First-principles data

| crystal | case | functional | remark | common logarithm of the rate in s⁻¹ per empty site for crossing the barrier from the gas at 1 Torr and 25 °C | common logarithm of the rate in s⁻¹ per empty site for crossing the barrier from the gas at 1 Torr and 250 °C | common logarithm of the rate in s⁻¹ per empty site for crossing the barrier from the gas at 1 Torr and 600 °C |
|---|---|---|---|---|---|---|
| chlorine-passivated Si(100)-2×1 surface with one chlorine atom on each dimer atom | etch step (*Si)2(*SiCl)Si• + COF2(g) → (*Si)2(*SiCl)SiF + COF(g) (the dangling bond taking F from COF2), 1.18 nm² surface cell | transition-state theory on RPBE//r2SCAN+rVV10 | r2SCAN+rVV10 missed its lab check on barriers; semilocal DFT tends to lower or remove radicals' barriers | -15.3 | -7.4 | -2.9 |
| α-cristobalite SiO2(101) slab terminated by 4.9 single Si–OH groups per nm² of surface | etch step (*O)SiF3 + H2(g) → *OH + SiHF3(g) (H2 breaking the last Si-O back bond; once the site has reacted with 2 HF), 1.63 nm² surface cell | transition-state theory on HSE06-D3(BJ)//r2SCAN+rVV10 with a ωB97M-V cluster correction | r2SCAN+rVV10 missed its lab check on barriers | -38.4 | -21.0 | -11.8 |